First-principles data

Task: estimate the HSE06 on r2SCAN geometries result for an H that isn't a hydroxyl's at interstitial H (charge 0; with a neutral H atom or a hole on O) in amorphous gallium zinc oxide with an atomic Ga:Zn ratio of 5:1 (remark: a learned potential made the glass; such forms are almost never the stable ones).
Answer: isotropic ¹H hyperfine coupling (mean over 6 sites) 1175 MHz, isotropic ¹H hyperfine coupling (lowest of 6 sites) 1108 MHz, isotropic ¹H hyperfine coupling (highest of 6 sites) 1264 MHz and scatter (1σ) of the isotropic ¹H hyperfine coupling (over 6 sites) 59 MHz

Q: What does optB86b-vdW on r2SCAN geometries give for Cd diffusion via vacancies in NiSi in Pnma (on Si's site, paired with a vacancy of Si, axes b < a < c) (remark: the same calculation in r2SCAN missed its lab check; an upper bound)?
A: The activation energy of diffusion at a fixed vacancy concentration is 1.48 eV.

Q: What does r2SCAN+rVV10 give for an isolated P atom on free-standing pristine single-layer 1H-WSe2 (at the transition state for passing through) (remark: bonds of the sheet break open)?
A: The deformation energy of the sheet is 6.90 eV and the net spin moment is 1 μB.

Q: What does r2SCAN+rVV10 give for the ligand transfer O* + COF2 → O-COF* + F*, which hands F to a top Mg atom (originally bonded to 5 O) on MgO (100) surface, no adsorbates (1.41 nm² cell)?
A: The length of the new F-Mg bond in the product is 2.08 Å and the length of the new C-O bond in the product is 1.30 Å.

Q: What does PBEsol give for the band of the antisymmetric Si-C stretch of CH3 bonded to Si (mixed with the skeletal bend at Si bonded to two C and two O; rock of CH3 bonded to Si; one mode per cell) at the reacting site after the step O-H* + SiMe3(OEt) → O-SiMe2(OEt)* + CH4 on a-SiO2 (4.1 OH/nm²) (1.5 nm² cell) (remark: not checked against measurements; one small patch, and a learned potential made the glass; the product may have lower forms; rough, from few k-points)?
A: The infrared intensity (per cell, summed over both in-plane directions) is 140 km/mol.

Task: estimate the RPBE on r2SCAN+rVV10 geometries result for a polar Pca2_1 HfO2(001) slab between the Ti faces of two TiN(111) electrodes shorted together (8 cation planes thick, rock-salt TiN strained to fit the film, abrupt single-domain model, polarization counted from cubic fluorite, polarized from bottom to top, with one O moved from the film's outermost layer into the electrode at the bottom interface, one per 79 Å², neutral cell) (remark: the same calculation in r2SCAN+rVV10 missed its lab check; an electrode reconstructed; the defect may be spread over several sites; includes a slide or shear of the stack).
Answer: energy to move that O into the electrode 0.66 eV

Q: What does PBEsol on r2SCAN geometries give for a Fe dopant on a N site in TaN in P-62m (remark: not checked against measurements; may not be converged with the cell's size)?
A: The solution energy (against bulk Fe and N2) is 6.37 eV.

Q: What does HSE06 on r2SCAN geometries give for MgZnO2 (Pmc21) with 12.5% of the Zn sites occupied by W (2.6×10²¹ cm⁻³) (ordered alloy, periodic array of neutral dopants, at the undoped r2SCAN lattice, site symmetry m, no spin-orbit coupling) (remark: not checked against measurements; the host is distorted throughout the cell; another form is close in energy, and other methods may prefer it)?
A: The theoretical gap between the doped cell's filled and empty bands (at the sampled k-points) is 2.155 eV.

Task: estimate the r2SCAN result for a Ga atom (neighbours O at 1.79, 1.79, 1.87 and 1.94 Å; nearest metal Ga at 2.69 Å; 2.29 Å from the defect) at interstitial H (charge +1; as a hydroxyl; nearest metals Ga at 2.3 Å, Ga at 2.5 Å, In at 2.5 Å, Ga at 2.6 Å and Ga at 3.0 Å) in amorphous indium gallium oxide with an atomic In:Ga ratio of 1:5 (remark: not checked against measurements; a learned potential made the glass; without the cell's charged background, about 0.2 eV higher per unit of positive charge; with the core hole its sign may differ).
Answer: initial-state Ga 1s binding-energy shift (relative to its element's mean in the defect-free film) -0.03 eV and initial-state Ga 1s binding-energy shift (relative to the same atom without the defect) 0.66 eV

Q: What does LAK on r2SCAN geometries give for an O atom (bonded to 4 In; 3.41 Å from the defect) at interstitial H (charge -1; as a hydroxyl; nearest metals In at 2.6 Å, In at 2.7 Å, In at 2.7 Å, In at 2.9 Å and In at 3.5 Å) in amorphous In2O3 (remark: such values missed their lab check; a learned potential made the glass; it may ionize in a larger cell; metals trap two of the electrons, and in HSE06 such forms are almost never as stable as charge +1; includes a lasting rearrangement of the glass)?
A: The quadrupole coupling C_Q of ¹⁷O is -1.33 MHz.

Task: estimate the LAK on r2SCAN geometries result for a Zn atom (bonded to 4 O at 1.90 to 2.02 Å) in amorphous In-Ga-Zn oxide (In:Ga:Zn = 1:3:6) (defect-free, quenched sample 8) (remark: such values missed their lab check; a learned potential made the glass).
Answer: quadrupole coupling C_Q of ⁶⁷Zn 14.8 MHz

Task: estimate the binary-encounter-Bethe (BEB) theory on G0W0 levels//ωB97X-D3(BJ) result for gaseous SbMe3 (name: trimethylantimony) (remark: not checked against measurements).
Answer: total electron-impact ionization cross section at 10 eV 0.401 Å², total electron-impact ionization cross section at 12 eV 1.30 Å², total electron-impact ionization cross section at 15 eV 3.03 Å², total electron-impact ionization cross section at 20 eV 6.71 Å², total electron-impact ionization cross section at 30 eV 11.5 Å² and total electron-impact ionization cross section at 50 eV 14.7 Å²

Q: What does r2SCAN+rVV10 give for one triplet O2 molecule in glassy Sc2O3 (at one cell's bottleneck, in a ring of 4 Sc and 4 O atoms, centred 1.1 Å from the nearest atom of the undisturbed glass, closest contact O to Sc 2.21 Å, at the transition state) (remark: a learned potential made the glass; bonds of the glass change; the search can miss sites where the gas takes an electron or reacts; for the intact gas, which may also react with the glass; the gas is partly an ion, which semilocal DFT favours; some of the gas's spin passes to the glass; one of the path's saddles is unconfirmed, so the barrier may be too low; a lower path may be missing)?
A: The Bader charge of the molecule is -0.55 e, the share of the free molecule's spin that stays on it is 0.69, the bond length in the molecule is 1.304 Å, the largest displacement of an atom of the glass is 1.32 Å and the strain energy of the glass is 2.39 eV.

Q: What does r2SCAN give for chlorine incorporated in place of oxygen in an amorphous Ga-Zn-O network (Ga-to-Zn ratio of 1 to 5) (at an O site originally bonded to Zn at 1.96 Å, Zn at 2.00 Å, Zn at 2.02 Å, Zn at 2.03 Å) (remark: a learned potential made the glass; not checked against measurements; one site in one model)?
A: The Fermi level, counted upwards from the conduction band minimum, at which the ion takes two electrons and parts into a neutral O vacancy and a distant ion (charge +1) is 0.62 eV.

Q: What does r2SCAN+rVV10 give for the band of the Si-C stretch of CH3 bonded to Si (mixed with the rock of CH3 bonded to Si; 2 modes per cell) at the reacting site after the step O-H* + O-SiMe2(NMe2)* → (O)2SiMe2* + HNMe2 (earlier: SiMe2(NMe2)2 binds at O-H and loses NMe2 as HNMe2) on a-InGaZnO4 (6.9 OH/nm²) (1.2 nm² cell) (remark: one small patch, and a learned potential made the glass; the product may have lower forms)?
A: The mean length of the stretching bonds is 1.869 Å, the Cartesian force constant between the bond's two atoms (along the bond) is 14.4 eV/Å² and the share of the named motion in the band is 62 %.

Q: What does r2SCAN+rVV10 give for rock salt AlN with Mg on 37.5% of the cation sites and Mo on 12.5% of the cation sites (stress-free, one quasi-random Al24Mg18Mo6N48 cell) (remark: not checked against measurements)?
A: The lattice constant a is 4.194 Å.